DFT results

Q: What does HSE06-D3(BJ)//r2SCAN+rVV10 with a ωB97M-V cluster correction give for the reaction O-Sn(tBu)(NMe2)2* + NH3 → O-Sn(tBu)(NH2)(NMe2)* + HNMe2 (co-reactant's ligand exchange; following O-H* + Sn(tBu)(NMe2)3 → O-Sn(tBu)(NMe2)2* + HNMe2; the grafted Sn is bonded to one O of the surface) on α-cristobalite SiO2(101) with 4.9 single silanols per nm² (1.63 nm² cell) (remark: not checked against measurements)?
A: The initial-state adsorption energy ΔE_ads (negative if energetically favourable) is -0.67 eV, the E_rxn (non-interacting reactants to non-interacting products) is -0.02 eV, the reaction energy from isolated reactants to adsorbed products (before desorption) is -0.42 eV and the energy of desorption of the volatile reaction product is 0.40 eV.